Calculated properties

Crystal & Symmetry & Case & Theory & Remark & log₁₀(N_vac/N_host) for a trapped C fraction of 0.5 at T = 100 °C & log₁₀(N_vac/N_host) for a trapped C fraction of 0.5 at T = 400 °C & log₁₀(N_vac/N_host) for a trapped C fraction of 0.5 at T = 800 °C \\
\hline
TaB2 & P6/mmm, No. 191 & C at a vacancy trap on the B sublattice & RPBE on rescaled r2SCAN geometries & not checked against measurements; the real crystal is probably full of vacancies, unlike this ideal one & -29.2 & -16.3 & -10.3 \\
NbSi2 & P6222 & C trapped at a vacancy of Si & RPBE on rescaled r2SCAN geometries & not checked against measurements & -23.5 & -13.3 & -8.6 \\
Mo3Si & Pm-3n, No. 223 & C at a vacancy trap on the Si sublattice & r2SCAN meta-GGA & not checked against measurements & -37.2 & -21.3 & -13.9 \\
Ta5N6 & P6_3/mcm, No. 193 & C at a vacancy trap on the N sublattice & RPBE on rescaled r2SCAN geometries & not checked against measurements; the real crystal is probably full of vacancies, unlike this ideal one & -68.9 & -38.3 & -24.2 \\